Calculated properties

1. NaSnBrF2 (P2_1/m): r2SCAN mean electron mass 0.80 electron masses
2. SrY2PtO6 (P2_1/c): r2SCAN mean electron mass 2.20 electron masses
3. C10H14N2NiO6 (P2_1): r²SCAN+rVV10 mean electron mass 7.60 electron masses
4. HoZn3P3 (P6_3/mmc): r2SCAN mean electron mass 0.49 electron masses
5. ZnCrSi4O10 (P4/ncc): r²SCAN+U mean electron mass 0.56 electron masses
6. C4H14N2O10Te2V2 (P21/c): r²SCAN+U+rVV10 mean electron mass 14.00 electron masses
7. CeRhSb (F-43m): r2SCAN mean electron mass 17.00 electron masses
8. Ca10AlTi8NbSi10O50 (P-1): r2SCAN mean electron mass 2.10 electron masses
9. C7H8BrNO (P-1): r²SCAN+rVV10 mean electron mass 3.40 electron masses
10. Li2HfBr6 (P-31m): r²SCAN+rVV10 mean electron mass 3.10 electron masses
11. SrInIO6 (P-31c): r2SCAN mean electron mass 0.50 electron masses
12. Cs2PbO3 (Cmcm): r2SCAN mean electron mass 0.55 electron masses
13. NiGeO3 (R-3): r²SCAN+U mean electron mass 0.33 electron masses
14. La4NS3Cl3 (P63mc): r2SCAN mean electron mass 4.60 electron masses
15. Sc2Si9B36C (Cm): r2SCAN mean electron mass 0.88 electron masses
16. AuInO2 (P6_3/mmc): r2SCAN mean electron mass 0.41 electron masses